Simulation summary

compound; symmetry; method; manganese phonon band centre [cm^-1]; platinum phonon band centre [cm^-1]; oxygen phonon band centre [cm^-1]
Mn₂Pt₂O₇; #227; r²SCAN+U; 187; 210; 471